Simulation summary

## PbHg<sub>2</sub>MgTeS<sub>3</sub> (space group #1)
HSE06 results
remark: doubtful: it includes the strain energy of another functional's geometry
ΔE<sub>mix</sub> vs. I-4 PbHg<sub>2</sub>MgTe<sub>4</sub> and I-4 PbHg<sub>2</sub>MgS<sub>4</sub>: -5.935 meV/atom

## Li2InGaSe4 (space group I-4), +3% uniaxial strain along [001]
rev-vdW-DF2 results
elastic strain energy: 1.697 meV/atom
uniaxial normal stress (compression negative): 0.773 GPa

## K4Rb2Au4BrCl (space group I-4m2)
r²SCAN results
CBM effective mass: 0.35 m₀

## ordered Cd<sub>0.25</sub>Hg<sub>0.25</sub>Zn<sub>0.5</sub>Te<sub>0.75</sub>Se<sub>0.25</sub> (space group #8)
Stillinger-Weber (force field) results
volume: 29.4 Å3/atom

## CoPt<sub>2</sub>NiSi<sub>2</sub> (space group #160), ε<sub>biax</sub> = +0.75% in the (0001) plane
SevenNet-0 (machine-learned potential) results
remark: doubtful: it relaxed to a cell whose proportions differ from the given one's by over 8%
lowest zone-center optical phonon frequency (negative if imaginary): 67.51 1/cm

## AgCu<sub>2</sub>Sn<sub>4</sub> (space group #166)
PBEsol results
volume: 20.9 Å3/atom

## AlNb2Ru3 (space group P4/mmm)
r²SCAN results
density ρ: 9.543 g/cm3
mean nearest-neighbour (NN) spacing: 2.676 Å
cell length a: 3.111 Å
c-axis lattice parameter: 9.279 Å
average distance from the Al site to its 8 nearest neighbors: 2.653 Å

## ordered Sc<sub>0.2</sub>In<sub>0.8</sub>N (space group #87)
mBJ results
calculated E<sub>gap</sub>: 1.75 eV

## ordered Sc<sub>0.5</sub>In<sub>0.25</sub>Ga<sub>0.25</sub>N (space group #10)
r²SCAN results
minimum first-shell distance around Sc: 2.209 Å
maximum first-shell bond length around scandium: 2.277 Å

## NaH<sub>2</sub>I (space group #59)
HLE16 results
one-third of the trace of the high-frequency dielectric tensor: 2.022
directionally averaged long-wavelength refractive index: 1.422

## Pd<sub>5</sub>SiP (space group #123)
LDA results
E<sub>f</sub>: -0.53 eV per atom

## VRuNi2 (space group P4/mmm)
SOGGA results
E<sub>f</sub>: -0.21 eV per atom

## In2Al2P3As (space group R3m), +3% biaxial strain in the (0001) plane
LDA results
remark: without LO-TO splitting
highest phonon wavenumber at q = 0 (without LO–TO splitting): 434 1/cm

## Li<sub>2</sub>ThGeSeS<sub>3</sub> (space group #6)
PET-MAD-S 1.6 (machine-learned potential) results
maximum zone-centre vibrational frequency of the computational cell: 313.7 1/cm

## Nb<sub>4</sub>B<sub>2</sub>SnTe (space group #187)
PBEsol results
elastic constant C<sub>33</sub>: 258.4 GPa
elastic constant C<sub>44</sub>: 134.4 GPa
ν (Hill average): 0.261
polycrystalline longitudinal elastic wave velocity v<sub>l</sub>: 5.881 km s⁻¹
transverse wave speed c<sub>T</sub> in a polycrystalline solid: 3.344 km s⁻¹
θ<sub>D</sub> from the mean sound velocity: 437.3 K

## Hf<sub>3</sub>CuZn<sub>2</sub> (space group #123)
MACE-MPA-0 (machine-learned potential) results
bulk modulus B: 111 GPa

## KGaSe<sub>2</sub> (space group #15), ε<sub>biax</sub> = +1.6% in the (001) plane
r²SCAN results
remark: without LO-TO splitting
highest phonon wavenumber at q = 0 (without LO–TO splitting): 285 1/cm

## NbNi<sub>2</sub> (space group #227)
optB86b-vdW results
volume: 12.8 Å3/atom

## Ba<sub>3</sub>ZnO<sub>4</sub> (space group #65)
r²SCAN results
density ρ: 5.824 g/cm3
mean nearest-neighbour (NN) spacing: 2.429 Å
cell length a: 7.388 Å
unit cell dimension b: 11.99 Å
c-axis lattice parameter: 3.484 Å
mean separation ⟨d⟩ between barium and its 6 closest neighbors: 2.741 Å

## stannite Cu2ZnGeS4
HSE03 results
calculated E<sub>gap</sub>: 1.48 eV
experimental value: band gap 2.25 eV (stannite, 300 K, direct)

## Mg<sub>3</sub>Hf<sub>2</sub>ZrO<sub>9</sub> (space group #65)
SevenNet-l3i5 (machine-learned potential) results
lowest zone-center optical phonon frequency (negative if imaginary): -292.4 1/cm

## RbMg<sub>4</sub>As<sub>3</sub> (space group #123)
r²SCAN results
volume: 26.1 Å3/atom

## ZrSnTe<sub>4</sub> (space group #156)
HSE12+SOC results
density of states N(E) averaged over approximately E<sub>F</sub> ± 0.2 eV: 0.117 states/eV per atom

## KBaAs (space group #216)
PBEsol results
E<sub>f</sub>: -0.76 eV per atom